LDA on r2SCAN+rVV10 geometries predicts that an unsupported (111) nanosheet comprising 6 cationic layers of orthorhombic Pca21-ZrO2 (polar axis c, 1×2 cell, with 2 × (OH⁻ added on the positive face and H⁺ added on the negative face), doped with 1 Si for Zr per 92 Å² cell, dopants in the outermost cation layer at the polarization's positive face) (remark: not checked against measurements; includes a lasting rearrangement of the host) has a solution energy with α-cristobalite consumed and monoclinic ZrO2 released of -0.056 eV per Si.